First-principles data

Q: What does DFT (r2SCAN) give for Mg₂ZnP₂ (I4̄2d)?
A: The formation energy per atom is -0.62 eV per atom.

In experiments on Tl2S (R-3), the formation enthalpy is -97.1 kJ/mol, or -0.335 eV/atom (298 K).
Task: estimate the DFT (r2SCAN) result for Tl₂S (thallium(I) sulfide) (P31m).
Answer: formation energy per atom -0.44 eV per atom

Task: estimate the HSEsol result for Al2SnTe (I-42d).
Answer: formation energy per atom -0.16 eV per atom

Q: What does r²SCAN+rVV10 give for AgS (R3̄m)?
A: The formation energy per atom is 0.06 eV per atom.

Task: estimate the r²SCAN+rVV10 result for LiHg₂GaTe₄ (I4̄).
Answer: formation energy per atom -0.44 eV per atom

Task: estimate the r²SCAN+rVV10 result for ordered Sr₀.₂₅Ca₀.₇₅Se₀.₅S₀.₅ (I4/mmm).
Answer: formation energy per atom -2.39 eV per atom

Task: estimate the r²SCAN+rVV10 result for Al₄GeSb₂Te (I4̄2m).
Answer: formation energy per atom -0.24 eV per atom

Q: What does DFT (r2SCAN) give for KZr₂AsN₂ (P3̄m1)?
A: The formation energy per atom is -1.26 eV per atom.